## Cl/Si(100) at a coverage of 10.2 atoms/nm² (starting from the clean p(2×2) buckled-dimer surface), one impact of a neutral 35 eV Ar atom, at normal incidence onto a 0 K slab, aimed 0.1 Å from the highest Si, flight line 1.85 Å from Cl (1.0 Å above the top) and 0.10 Å from Si (at the top), depth below the top host atom, heights above it negative
r2SCAN molecular dynamics results
remark: one trajectory, not a mean
kinetic energy carried by the projectile 43.4 fs into the trajectory: 0.57 eV
kinetic energy carried by the projectile 75.1 fs into the trajectory: 1.07 eV
kinetic energy carried by the projectile 102.1 fs into the trajectory: 1.16 eV
kinetic energy carried by the projectile 129.1 fs into the trajectory: 1.16 eV

## rearranged form of bare β-Si3N4(0001), one impact of a neutral 35 eV Ar atom, incident along the normal, on a line that passes 1.78 Å from N 0.8 Å below the top and 0.46 Å from Si 1.9 Å below the top, slab at 0 K, depths below the host's highest atom, negative above it
r2SCAN molecular dynamics results
remark: one trajectory, not a mean
kinetic energy carried by the projectile 34.5 fs into the trajectory: 3.07 eV
kinetic energy carried by the projectile 51.3 fs into the trajectory: 3.15 eV
kinetic energy carried by the projectile 68.5 fs into the trajectory: 2.47 eV
kinetic energy carried by the projectile 84.7 fs into the trajectory: 3.35 eV
kinetic energy carried by the projectile 115 fs into the trajectory: 3.94 eV
kinetic energy carried by the projectile 130.1 fs into the trajectory: 3.93 eV

## chlorinated m-HfO$_{2}$($\bar{1}$11) with 2.3 singly coordinated and 6.9 bridging Cl per nm², one impact of a neutral 50 eV Ar atom, incidence ⊥ surface, Cl 0.48 Å off the incident axis at height 1.1 Å, Hf 1.72 Å off it at depth 0.6 Å, slab T = 0 K, depth from the top host atom (+ below, − above)
r2SCAN molecular dynamics results
remark: one trajectory, not a mean
kinetic energy carried by the projectile 0.8 fs into the trajectory: 50.03 eV
kinetic energy carried by the projectile 5 fs into the trajectory: 49.95 eV
kinetic energy carried by the projectile 9.2 fs into the trajectory: 48.92 eV
kinetic energy carried by the projectile 13.5 fs into the trajectory: 42.34 eV
kinetic energy carried by the projectile 18.6 fs into the trajectory: 20.17 eV
kinetic energy carried by the projectile 27.7 fs into the trajectory: 6.96 eV

## Mo(110) without adsorbates, one impact of a neutral 5 eV Cl atom, projectile launched perpendicular to the surface, aimed to miss top-layer molybdenum by 0.87 Å and molybdenum 2.1 Å deep by 0.84 Å, 0 K substrate, depths taken from the highest host atom, negative above it
r2SCAN molecular dynamics results
remark: one trajectory, not a mean
kinetic energy carried by the projectile 72.8 fs into the trajectory: 4.47 eV
kinetic energy carried by the projectile 177 fs into the trajectory: 3.32 eV
kinetic energy carried by the projectile 299.5 fs into the trajectory: 2.22 eV
kinetic energy carried by the projectile 415.9 fs into the trajectory: 1.38 eV
kinetic energy carried by the projectile 612.8 fs into the trajectory: 0.38 eV

## single-layer MoS$_{2}$, one impact of a neutral 25 eV F atom, normal incidence, aimed 0.1 Å from the highest Mo atom, path passing 1.77 Å from one top S and 1.80 Å from another, slab at 0 K, depth below the host's highest atom (negative above)
r2SCAN molecular dynamics results
remark: one trajectory, not a mean
kinetic energy carried by the projectile 25.1 fs into the trajectory: 2.56 eV
kinetic energy carried by the projectile 32.8 fs into the trajectory: 8.47 eV
kinetic energy carried by the projectile 39.5 fs into the trajectory: 8.49 eV
kinetic energy carried by the projectile 46.4 fs into the trajectory: 8.11 eV
kinetic energy carried by the projectile 60.6 fs into the trajectory: 7.33 eV
kinetic energy carried by the projectile 68 fs into the trajectory: 7.16 eV

## bare (100)-oriented MgO surface, one impact of a neutral 15 eV Ar atom, incident along the normal, aimed at a point 0.1 Å from the highest Mg atom, on a line that passes 0.10 Å from Mg at the top and 0.09 Å from O 2.1 Å below the top, slab at 0 K, depths below the host's highest atom, negative above it
r2SCAN molecular dynamics results
remark: the total energy wasn't well conserved; one trajectory, not a mean
kinetic energy carried by the projectile 1.3 fs into the trajectory: 15.03 eV
kinetic energy carried by the projectile 8.9 fs into the trajectory: 15.07 eV
kinetic energy carried by the projectile 16.5 fs into the trajectory: 15.05 eV
kinetic energy carried by the projectile 24.2 fs into the trajectory: 14.21 eV
kinetic energy carried by the projectile 34.6 fs into the trajectory: 3.72 eV
kinetic energy carried by the projectile 75.4 fs into the trajectory: 1.18 eV

## free-standing SLG, one impact of a neutral 25 eV Cl atom, incidence: normal, impact parameters: 1.10 Å and 1.11 Å (two first-layer C atoms), slab temperature: 0 K, depth origin: topmost host atom, positive downward
r2SCAN molecular dynamics results
remark: one trajectory, not a mean
kinetic energy carried by the projectile 0.8 fs into the trajectory: 26.13 eV
kinetic energy carried by the projectile 6 fs into the trajectory: 26.01 eV
kinetic energy carried by the projectile 11.3 fs into the trajectory: 24.23 eV
kinetic energy carried by the projectile 17.7 fs into the trajectory: 16.42 eV
kinetic energy carried by the projectile 23.3 fs into the trajectory: 7.31 eV
kinetic energy carried by the projectile 26.9 fs into the trajectory: 3.22 eV

## bare Ru(0001), one impact of a neutral 75 eV Ar atom, incident along the normal, aimed at a point 0.1 Å from the middle of the widest gap between the top atoms, on a line that passes 1.46 Å from Ru at the top and 1.58 Å from Ru at the top, slab at 0 K, depths below the host's highest atom, negative above it
r2SCAN molecular dynamics results
remark: one trajectory, not a mean
kinetic energy carried by the projectile 112.4 fs into the trajectory: 8.84 eV